DFT results

Compound; Space group; System; Theory; Mean distance to the nearest neighbour [Å]; Mean distance from the K site to its 4 nearest neighbours [Å]
KNaSe; P4/nmm; on the lattice of NaAgSe; GGA-PBEsol; 2.771; 2.951